Compound & Symmetry & System & Functional & Result \\
\hline
hexagonal EuGa4Pt4 & No. 194 & - & PBE+U & a 4.331 angstrom; c lattice constant 21.19 angstrom \\
hexagonal indium monosulfide & No. 194 & lattice parameters set to InSe values & r2SCAN+rVV10+SOC & B_0 11 GPa \\